Calculations on V$_{2}$Nb$_{4}$Ge$_{3}$C$_{3}$ (#15) with r²SCAN yield a volume of 13 Å³ per atom.